Calculated properties

- rhombohedral Ni(OH)Cl [R3m]: r²SCAN+U+rVV10 electron effective mass m* 5.30 m_e
- orthorhombic Sr3Sn13 [Amm2]: DFT-r2SCAN DOS at EF with SOC 0.45 per eV per atom
- orthorhombic Pb3O2(SO3) [Cmc2_1]: r²SCAN+rVV10 O 2p orbital occupancy per atom 4.9, occupied O 2p band center relative to the valence band maximum -3.21 eV
- orthorhombic Ag2NiI4 [Fmm2]: r²SCAN+U+rVV10 DOS effective mass md* of the conduction band 15 m_e, conduction band effective density of states Nc at room temperature 1.5e+21 per cm³, energy distance to the next-lowest conduction band with the same spin orientation 0.01 eV, hole effective mass 0.64 m_e, valence band DOS mass 0.79 m_e, 300 K effective density of valence-band states NV 1.8e+19 per cm³